DFT results

We ran HSE06 hybrid DFT on the NbGe (0 0 1) surface [P213, cubic] (15.3-Å-thick slab) (remark: doubtful: it includes the strain energy of another functional's geometry) and found that its surface formation energy is 1.88 J/m^2.
We ran DFT-LDA on the SrMg2Bi2 (1 0 0) surface [C2/m, monoclinic] (9.8-Å-thick slab) (remark: doubtful: it includes the strain energy of another functional's geometry) and found that its surface formation energy is 0.70 J/m^2.
We ran DFT (PBEsol) on the ThFe2Ge2 (1 0 1) surface [I4/mmm, tetragonal] (3.8-Å-thick slab) and found that its surface formation energy is 1.82 J/m^2.
We ran LAK on the K2MgH4 (0 0 1) surface [I4/mmm, tetragonal] (13.4-Å-thick slab) (remark: doubtful: it includes the strain energy of another functional's geometry) and found that its surface formation energy is 0.18 J/m^2.
We ran r2SCAN meta-GGA on the (110) surface of ScPdCuSn [F-43m] (9.1 Å film) and found that its surface formation energy is 1.23 J/m^2.
We ran PET-OMat-S (machine-learned potential) on the ScCoBN (1 0 0) surface [P4/nmm, tetragonal] (6.6-Å-thick slab) and found that its surface formation energy is 2.10 J/m^2.
We ran TM on the BaCuGe3 (1 0 0) surface [I4mm, tetragonal] (9.0-Å-thick slab) (remark: doubtful: it includes the strain energy of another functional's geometry) and found that its surface formation energy is 0.83 J/m^2.
We ran r2SCAN meta-GGA on the Co2Pt (1 0 0) surface [C2/m, monoclinic] (7.7-Å-thick slab) and found that its surface formation energy is 2.21 J/m^2.